When CaLa2O2 [I4/mmm, No. 139] is calculated with GGA-PBEsol, the bulk modulus is 28 GPa.
When FeSi-type osmium monosilicide is calculated with r²SCAN, the bulk modulus is 224 GPa.